First-principles data

Within r2SCAN, zinc blende beryllium selenide is found to have a bulk elastic modulus of 80 GPa. Experimentally, BeSe (F-43m) has a bulk modulus of 92.2 GPa.

Within r²SCAN+SOC, intermetallic Pd6Au5In [Immm, No. 71] is found to have an electronic density of states near the Fermi level (within about 0.4 eV) of 0.438 states/eV per atom.

Within LDA, Ti2PtCuAl2 [P-6m2] is found to have an electronic density of states near the Fermi level (within about 0.4 eV) of 0.834 states/eV per atom.

Within r2SCAN, the (10-10) surface of Y3FeAl3Sn2 [P-62m] (12.4 Å film) is found to have a surface energy σ of 1.2 J/m2.

The (110) surface of intermetallic Ag7Cu3 [P4/mmm, No. 123] (4.0 Å film) was studied in r2SCAN, where its vacuum work function equals 4.4 eV.

Within r2SCAN, the (110) surface of intermetallic La5YAg4 [P4/mmm, No. 123] (5.3 Å film) is found to have a mean NN distance of 3.089 angstrom, a film thickness measured between the outermost atomic centers of 2.905 angstrom and a shortest interatomic distance of 3.040 angstrom.

stannite-type CZTSe was studied in BLYP, where its computed energy separation between the highest filled and lowest empty states equals 0.000 eV.

Cd substituting for Zn (6-fold site) in YNiZn4 [P-6m2] (1 in 24) was studied in HSE06, where its substitution energy equals 0.5 eV.

Within LDA, WMoGeSi3 [P4/mmm, No. 123] is found to have an electronic density of states near the Fermi level (within about 0.4 eV) of 0.161 states/eV per atom.

A neutral Si monovacancy (V_Si) (site 5 of 5) in ordered RuGe0.125Si0.875 [P4/mmm, No. 123] (32-atom cell, from the pure elements) was studied in r2SCAN, where its energy of formation equals 1.1 eV.

Within r2SCAN, a vanadium dopant on a Sb site (3-fold site) in stibnite antimony sulfide (1 in 16) is found to have a M_tot per cell of 2 Bohr magnetons and a largest on-site spin moment of 1.865 Bohr magnetons.

Se substituting for S (site 2 of 2) in Sc4CS3 [I4/mmm] (1 in 12) was studied in vdW-DF2, where its electronic density of states near the Fermi level (within about 0.4 eV) equals 0.389 states/eV per atom.

Ba4Mg3Zn [P4/mmm] was studied in HSE06, where its electronic density of states near the Fermi level (within about 0.4 eV) equals 0.799 states/eV per atom.

RhFeNi2O6 [R3] was studied in r2SCAN, where its largest on-site spin moment equals 3.871 Bohr magnetons.

Mg2Al4Si5O18 [Cccm, No. 66] was studied in GW (G₀W₀@r²SCAN), where its computed widest band gap in the vicinity of the Fermi level equals 7.898 eV and its computed energy separation between the highest filled and lowest empty states equals 7.898 eV.

Within PET-MAD-S 1.6 (machine-learned potential), Ti4VAl [Amm2] is found to have a Hill shear modulus of 34.33 GPa, an E_Hill of 93.41 GPa, a maximum zone-centre phonon frequency ω_max of the modelled cell of 331.9 cm⁻¹, a VRH Poisson's ratio of 0.360, a longitudinal wave speed cL in a polycrystal of 5.856 km/s and a speed of sound (shear waves, polycrystal) of 2.736 km/s.

The (100) surface of NaCdPS4 [I-4, No. 82] (12.8 Å film) was studied in PBEsol, where its IP equals 6.0 eV.

Pd3PtP2Te6 [P-3m1, No. 164] was studied in r2SCAN, where its ρ equals 7.896 g/cm³, its mean NN distance equals 2.595 angstrom, its a equals 7.952 angstrom, its lattice parameter c equals 5.153 angstrom, its Pd–neighbour distance averaged over the 6 closest atoms equals 2.610 angstrom and its Pt–neighbour distance averaged over the 6 closest atoms equals 2.700 angstrom.

Within HSE06, a neutral B monovacancy (v_B) in vanadium gallium boride V5GaB2 [I4/mcm, No. 140] (32-atom cell) is found to have an electronic density of states near the Fermi level (within about 0.4 eV) of 0.440 states/eV per atom.

A neutral Au interstitial (Au_i) in intermetallic NbAu2Ag [Cm, No. 8] (36-atom cell, from the pure elements) was studied in TM (remark: doubtful: it includes the strain energy of another functional's geometry), where its energy of formation equals 3.8 eV.

A neutral Pd-on-Hf antisite in HfFe4Pd [F-43m] (24-atom cell) was studied in PBEsol+DMFT, where its largest long-lived d-shell local moment in the paramagnetic state equals 1.756 Bohr magnetons and its instantaneous d-shell moment (maximum over sites) equals 2.353 Bohr magnetons.

the zirconium vanadium selenide ZrVSe4 [P2/m, No. 10] was studied in HISS, where its computed band gap Eg equals 0.0 eV.

A Sn dopant on a Ge site (Sn_Ge) (9-fold site) in scandium nickel germanide ScNi6Ge4 [P-6m2, No. 187] (1 in 12) was studied in HISS, where its electronic density of states near the Fermi level (within about 0.4 eV) equals 0.356 states/eV per atom.

Al substituting for Zn in BaZnSn [P63/mmc] (1 in 8) was studied in r2SCAN, where its substitution energy equals 0.2 eV.